DFT results

formula  symmetry  system  method  remark  binding energy to the dislocation, positive if they attract, Fermi level 47% of the way up the gap, charge -1 at the core and +1 in the bulk [eV]  E$_{b}$ to the dislocation (q = +1, E$_{b}$ > 0 attractive) [eV]  E$_{b}$ to the dislocation (q = -1, E$_{b}$ > 0 attractive) [eV]
GaAs  F$\bar{4}$3m, cubic  interstitial H at the As core of the Lomer edge dislocation, Burgers vector 1/2⟨110⟩, line along ⟨110⟩, glide plane (001), core structure: 5/7 ring, one defect per 16.0 Å of line  HSE06 on r²SCAN geometries  the same calculation in r2SCAN missed its lab check in Si; may be much too strong, as the cell's other dislocations add to the shear; includes the potential of a charged line, which depends on the cell; the crystal between the cell's cores is strongly sheared  0.86  0.39  1.41